Simulation summary

monoclinic BaWN3 [No. 5] by r²SCAN shifted to the HSE06 gap => refractive index along the b axis at 589 nm 2.50, 589 nm refractive index for polarization 24° off the c-axis 2.69, n (λ = 589 nm, E at 15° to a) 3.91
cubic Y4NiAl [No. 216] by DFT-r2SCAN => density of states at the Fermi energy 1.01 per eV per atom